Calculations on Fe5CaAs3 in P2_1/m with r2SCAN yield a calculated Eg of 0.00 eV.
Calculations on Sr3Mg7Pd4 in C2/m with r2SCAN yield a resistivity–mean free path product along the worst axis of 22.3 ×10⁻¹⁶ Ω m².
With r2SCAN, we obtain for TaFeAs in F-43m a splitting of the top two valence bands of 0.00 eV.
Calculations on PbTi3C2 in P6_3/mmc with HSE06 yield a calculated Eg of 0.00 eV.